{"compound": "GaMe3 adsorbed on Ru(0001), with a full layer of H in fcc hollows", "system": "intact molecule, surface coverage 0.99 nm^-2", "method": "rev-vdW-DF2", "remark": "not checked against measurements", "adsorption energy, defined as E(adsorbate/surface) − E(surface) − E(free adsorbate) [eV]": -0.48}
{"compound": "C2H2 adsorbed on the mixed aluminum/nickel-terminated (110) face of NiAl already carrying 12.8 aluminum adatoms per square nanometer", "system": "simulation cell of 0.94 nm² in the surface plane", "method": "r2SCAN+rVV10//rev-vdW-DF2", "remark": "the same calculation in rev-vdW-DF2 missed its lab check on clean surfaces", "energy of adsorption (negative = exothermic) [eV]": -2.20, "change in E_ads with respect to the pristine surface (positive = less strongly bound) [eV]": 0.25}
{"compound": "SiI2 adsorbate on NbSi2(10-12), Si-terminated", "method": "rev-vdW-DF2", "remark": "this method missed its lab check; the surface itself rearranges; some starts fell apart, so it may be short-lived", "energy of adsorption (negative = exothermic) [eV]": -2.43, "formation energy w.r.t. HI(g) + SiH4(g) + H2(g) [eV]": -2.51}
{"compound": "RuCpEt(CO)2 adsorbed on amorphous SiO2 with 4.1 F per nm²", "system": "intact molecule, surface coverage 0.69 nm^-2", "method": "rev-vdW-DF2//r2SCAN+rVV10", "remark": "not checked against measurements; one small patch, and a learned potential made the glass; the surface is metastable, as it has a lower form", "adsorption energy, defined as E(adsorbate/surface) − E(surface) − E(free adsorbate) [eV]": -0.69}